With a collision-limit estimate on ωB97M(2)//PBE0-D3(BJ), we obtain for the gas-phase reaction RuBr2 → RuBr + Br (remark: not checked against measurements; spin-orbit coupling is treated only roughly) a log10 of an upper bound on the high-pressure rate constant in s⁻¹ (200 °C) of -20.9, a log10 of an upper bound on the high-pressure rate constant in s⁻¹ (300 °C) of -14.3 and a log10 of an upper bound on the high-pressure rate constant in s⁻¹ (400 °C) of -9.8.
Calculations on the gas-phase reaction SiMe3(OtBu) → SiMe2(OtBu) + Me with a collision-limit estimate on r²SCAN-D4//PBE0-D3(BJ) (remark: not checked against measurements) yield a log10 of an upper bound on the high-pressure rate constant in s⁻¹ (200 °C) of -20.5, a log10 of an upper bound on the high-pressure rate constant in s⁻¹ (300 °C) of -13.6 and a log10 of an upper bound on the high-pressure rate constant in s⁻¹ (400 °C) of -8.9.
Calculations on the gas-phase reaction ZrCl3(SH) → ZrCl3 + SH with a collision-limit estimate on ωB97M(2)//PBE0-D3(BJ) (remark: not checked against measurements) yield a log10 of an upper bound on the high-pressure rate constant in s⁻¹ (200 °C) of -22.7, a log10 of an upper bound on the high-pressure rate constant in s⁻¹ (300 °C) of -15.8 and a log10 of an upper bound on the high-pressure rate constant in s⁻¹ (400 °C) of -10.9.
With a collision-limit estimate on CCSD(T)//PBE0-D3(BJ), we obtain for the gas-phase reaction GaH2(nPr) → GaH2 + nPr (remark: not checked against measurements) a log10 of an upper bound on the high-pressure rate constant in s⁻¹ (200 °C) of -15.1, a log10 of an upper bound on the high-pressure rate constant in s⁻¹ (300 °C) of -9.2 and a log10 of an upper bound on the high-pressure rate constant in s⁻¹ (400 °C) of -5.1.
With a collision-limit estimate on CCSD(T)//PBE0-D3(BJ), we obtain for the gas-phase reaction MoF5I → MoF5 + I (remark: not checked against measurements) a log10 of an upper bound on the high-pressure rate constant in s⁻¹ (200 °C) of 11.3, a log10 of an upper bound on the high-pressure rate constant in s⁻¹ (300 °C) of 12.3 and a log10 of an upper bound on the high-pressure rate constant in s⁻¹ (400 °C) of 13.0.
Calculations on the gas-phase reaction Ta(vinyl)Cl4 → TaCl4 + vinyl with a collision-limit estimate on ωB97M(2)//PBE0-D3(BJ) (remark: not checked against measurements) yield a log10 of an upper bound on the high-pressure rate constant in s⁻¹ (200 °C) of -10.8, a log10 of an upper bound on the high-pressure rate constant in s⁻¹ (300 °C) of -5.7 and a log10 of an upper bound on the high-pressure rate constant in s⁻¹ (400 °C) of -2.1.
With a collision-limit estimate on ωB97M-V//PBE0-D3(BJ), we obtain for the gas-phase reaction AlEt3(NMe3) → AlEt3 + NMe3 (remark: not checked against measurements) a log10 of an upper bound on the high-pressure rate constant in s⁻¹ (200 °C) of 6.6, a log10 of an upper bound on the high-pressure rate constant in s⁻¹ (300 °C) of 8.8 and a log10 of an upper bound on the high-pressure rate constant in s⁻¹ (400 °C) of 10.2.
Calculations on the gas-phase reaction SeH(SiH3) → SeH + SiH3 with a collision-limit estimate on CCSD(T)//PBE0-D3(BJ) (remark: not checked against measurements) yield a log10 of an upper bound on the high-pressure rate constant in s⁻¹ (200 °C) of -18.0, a log10 of an upper bound on the high-pressure rate constant in s⁻¹ (300 °C) of -11.9 and a log10 of an upper bound on the high-pressure rate constant in s⁻¹ (400 °C) of -7.7.
Calculations on the gas-phase reaction Ru(tBu-amd)2(CO)2 → Ru(tBu-amd)2(CO) + CO (tBu-amd: N,N'-di-tert-butylacetamidinato) with a collision-limit estimate on ωB97M-V//PBE0-D3(BJ) (remark: not checked against measurements) yield a log10 of an upper bound on the high-pressure rate constant in s⁻¹ (200 °C) of 0.8, a log10 of an upper bound on the high-pressure rate constant in s⁻¹ (300 °C) of 4.0 and a log10 of an upper bound on the high-pressure rate constant in s⁻¹ (400 °C) of 6.2.
Calculations on the gas-phase reaction RuCpMe(CO)2 → RuCpMe(CO) + CO with a collision-limit estimate on CCSD(T)//PBE0-D3(BJ) (remark: not checked against measurements) yield a log10 of an upper bound on the high-pressure rate constant in s⁻¹ (200 °C) of -4.0, a log10 of an upper bound on the high-pressure rate constant in s⁻¹ (300 °C) of -0.1 and a log10 of an upper bound on the high-pressure rate constant in s⁻¹ (400 °C) of 2.7.
With a collision-limit estimate on r²SCAN-D4//PBE0-D3(BJ), we obtain for the gas-phase reaction Al(NMe2)(OH)2 → Al(OH)2 + NMe2 (remark: not checked against measurements) a log10 of an upper bound on the high-pressure rate constant in s⁻¹ (200 °C) of -19.7, a log10 of an upper bound on the high-pressure rate constant in s⁻¹ (300 °C) of -13.0 and a log10 of an upper bound on the high-pressure rate constant in s⁻¹ (400 °C) of -8.3.
With a collision-limit estimate on r²SCAN-D4//PBE0-D3(BJ), we obtain for the gas-phase reaction Ru(MeCp)(dmpd) → Ru(dmpd) + MeCp (dmpd: 2,4-dimethylpentadienyl) (remark: not checked against measurements) a log10 of an upper bound on the high-pressure rate constant in s⁻¹ (200 °C) of -33.4, a log10 of an upper bound on the high-pressure rate constant in s⁻¹ (300 °C) of -23.8 and a log10 of an upper bound on the high-pressure rate constant in s⁻¹ (400 °C) of -17.1.
With a collision-limit estimate on ωB97M-V//PBE0-D3(BJ), we obtain for the gas-phase reaction Hf(iBu)(OMe)3 → Hf(OMe)3 + iBu (remark: not checked against measurements) a log10 of an upper bound on the high-pressure rate constant in s⁻¹ (200 °C) of -12.4, a log10 of an upper bound on the high-pressure rate constant in s⁻¹ (300 °C) of -6.4 and a log10 of an upper bound on the high-pressure rate constant in s⁻¹ (400 °C) of -2.2.
Calculations on the gas-phase reaction Mg(iPr-fmd)2 → Mg(iPr-fmd) + iPr-fmd (iPr-fmd: N,N'-diisopropylformamidinato) with a collision-limit estimate on PBE0-D3(BJ) (remark: not checked against measurements) yield a log10 of an upper bound on the high-pressure rate constant in s⁻¹ (200 °C) of -26.0, a log10 of an upper bound on the high-pressure rate constant in s⁻¹ (300 °C) of -17.7 and a log10 of an upper bound on the high-pressure rate constant in s⁻¹ (400 °C) of -11.9.
Calculations on the gas-phase reaction Co(allyl)(CO)3 → Co(allyl)(CO)2 + CO with a collision-limit estimate on r²SCAN-D4//PBE0-D3(BJ) (remark: not checked against measurements) yield a log10 of an upper bound on the high-pressure rate constant in s⁻¹ (200 °C) of 3.4, a log10 of an upper bound on the high-pressure rate constant in s⁻¹ (300 °C) of 6.0 and a log10 of an upper bound on the high-pressure rate constant in s⁻¹ (400 °C) of 7.8.
With a collision-limit estimate on PBE0-D3(BJ), we obtain for the gas-phase reaction HfF4 → HfF3 + F (remark: not checked against measurements) a log10 of an upper bound on the high-pressure rate constant in s⁻¹ (200 °C) of -53.9, a log10 of an upper bound on the high-pressure rate constant in s⁻¹ (300 °C) of -41.5 and a log10 of an upper bound on the high-pressure rate constant in s⁻¹ (400 °C) of -32.8.
With a collision-limit estimate on PBE0-D3(BJ), we obtain for the gas-phase reaction [Sn(OEt)2]2 → 2 Sn(OEt)2 (remark: not checked against measurements) a log10 of an upper bound on the high-pressure rate constant in s⁻¹ (200 °C) of 1.9, a log10 of an upper bound on the high-pressure rate constant in s⁻¹ (300 °C) of 5.0 and a log10 of an upper bound on the high-pressure rate constant in s⁻¹ (400 °C) of 7.2.
With a collision-limit estimate on ωB97M(2)//PBE0-D3(BJ), we obtain for the gas-phase reaction Rh(MeCp)(C4H6) → Rh(C4H6) + MeCp (C4H6: butadiene) (remark: not checked against measurements; far from the other functionals) a log10 of an upper bound on the high-pressure rate constant in s⁻¹ (200 °C) of -30.9, a log10 of an upper bound on the high-pressure rate constant in s⁻¹ (300 °C) of -21.8 and a log10 of an upper bound on the high-pressure rate constant in s⁻¹ (400 °C) of -15.4.
With a collision-limit estimate on CCSD(T)//PBE0-D3(BJ), we obtain for the gas-phase reaction Cd(NH2)2 → Cd(NH2) + NH2 (remark: not checked against measurements) a log10 of an upper bound on the high-pressure rate constant in s⁻¹ (200 °C) of -14.0, a log10 of an upper bound on the high-pressure rate constant in s⁻¹ (300 °C) of -8.4 and a log10 of an upper bound on the high-pressure rate constant in s⁻¹ (400 °C) of -4.6.
With a collision-limit estimate on ωB97M-V//PBE0-D3(BJ), we obtain for the gas-phase reaction BH2I → BH2 + I (remark: not checked against measurements) a log10 of an upper bound on the high-pressure rate constant in s⁻¹ (200 °C) of -22.8, a log10 of an upper bound on the high-pressure rate constant in s⁻¹ (300 °C) of -16.0 and a log10 of an upper bound on the high-pressure rate constant in s⁻¹ (400 °C) of -11.2.
With a collision-limit estimate on r²SCAN-D4//PBE0-D3(BJ), we obtain for the gas-phase reaction ZrCl3(NEt2) → ZrCl3 + NEt2 (remark: not checked against measurements) a log10 of an upper bound on the high-pressure rate constant in s⁻¹ (200 °C) of -20.3, a log10 of an upper bound on the high-pressure rate constant in s⁻¹ (300 °C) of -13.4 and a log10 of an upper bound on the high-pressure rate constant in s⁻¹ (400 °C) of -8.5.
With a collision-limit estimate on ωB97M-V//PBE0-D3(BJ), we obtain for the gas-phase reaction Nb(OEt)5 → Nb(OEt)4 + OEt (remark: not checked against measurements) a log10 of an upper bound on the high-pressure rate constant in s⁻¹ (200 °C) of -19.6, a log10 of an upper bound on the high-pressure rate constant in s⁻¹ (300 °C) of -12.5 and a log10 of an upper bound on the high-pressure rate constant in s⁻¹ (400 °C) of -7.5.
Calculations on the gas-phase reaction GaMe2(OtBu) → GaMe(OtBu) + Me with a collision-limit estimate on ωB97M-V//PBE0-D3(BJ) (remark: not checked against measurements) yield a log10 of an upper bound on the high-pressure rate constant in s⁻¹ (200 °C) of -15.9, a log10 of an upper bound on the high-pressure rate constant in s⁻¹ (300 °C) of -9.9 and a log10 of an upper bound on the high-pressure rate constant in s⁻¹ (400 °C) of -5.7.
With a collision-limit estimate on ωB97M(2)//PBE0-D3(BJ), we obtain for the gas-phase reaction Zr(NHtBu)(NMe2)3 → Zr(NMe2)3 + NHtBu (remark: not checked against measurements) a log10 of an upper bound on the high-pressure rate constant in s⁻¹ (200 °C) of -24.7, a log10 of an upper bound on the high-pressure rate constant in s⁻¹ (300 °C) of -16.8 and a log10 of an upper bound on the high-pressure rate constant in s⁻¹ (400 °C) of -11.4.